Computed values

Q: What does r2SCAN+rVV10 with HSE06 band edges give for a film of cubic SrCl2(111) on rhombohedral Ca2PI(0001)?
A: The valence-band offset (SrCl2 minus Ca2PI) is -3.46 eV and the conduction-band offset (SrCl2 minus Ca2PI) is 0.865 eV.

Task: estimate the r2SCAN+rVV10 with HSE06 band edges result for a film of trigonal MgBr2(0001) on trigonal La2O3(0001).
Answer: valence-band offset (MgBr2 minus La2O3) -2.03 eV and conduction-band offset (MgBr2 minus La2O3) -1.85 eV

Task: estimate the r2SCAN+rVV10 result for cubic RuAl(110) with a cubic V(110) overlayer, lattice match 2.
Answer: interfacial work of separation 5.75 J/m2, shortest interatomic distance across the interface 2.46 Å and contact potential difference Φ(V) − Φ(RuAl) 0.148 eV

Task: estimate the r2SCAN result for the TiAl/ZnS(110) interface.
Answer: interface energy per unit area 0.212 J/m2

Q: What does r2SCAN+rVV10 give for monoclinic HfZrO4(001) [ferroelectric hafnia (100)] with a cubic NaF(100) overlayer?
A: The interfacial work of separation is 0.834 J/m2, the shortest interatomic distance across the interface is 2.17 Å and the interfacial dipole is -2.63 eV.

Task: estimate the r2SCAN+rVV10 with HSE06 band edges result for rhombohedral InF3(01-12) with a trigonal Ag2F(10-10) overlayer (remark: this method failed a lab check: a barrier's change between two metals on one substrate).
Answer: Schottky barrier to the conduction band 0.504 eV and Schottky barrier to the valence band 5.93 eV

Q: What does r2SCAN+rVV10 give for cubic LiH(100) with a hexagonal Ru(10-10) overlayer (remark: this method failed a lab check: work of separation)?
A: The interfacial work of separation is 2.07 J/m2.

Q: What does r2SCAN+U give for Ba2CuO3 [Immm]?
A: The calculated energy gap is 1.46 eV.

Task: estimate the r2SCAN+rVV10 result for cubic ZrN(100) with a cubic TaC(100) overlayer.
Answer: interfacial work of separation 3.86 J/m2, shortest interatomic distance across the interface 2.23 Å and contact potential difference Φ(TaC) − Φ(ZrN) 1.53 eV

Q: What does r2SCAN+rVV10 with HSE06 band edges give for orthorhombic AlGaN2(100) [wurtzite (11-20)] with a tetragonal IrO2(100) overlayer (remark: this method failed a lab check: a barrier's change between two metals on one substrate)?
A: The Schottky barrier to the conduction band is 2.22 eV and the Schottky barrier to the valence band is 2.16 eV.

Task: estimate the r2SCAN+rVV10 with HSE06 band edges result for a film of cubic BaO(100) on orthorhombic LaScO3(001).
Answer: valence-band offset (BaO minus LaScO3) 0.891 eV and conduction-band offset (BaO minus LaScO3) -1.72 eV

Q: What does r2SCAN+rVV10 give for Pnma Co2Si(001) on Pnna BiTaO4(010)?
A: The shortest interatomic distance across the interface is 1.70 Å and the interfacial dipole is 1.37 eV.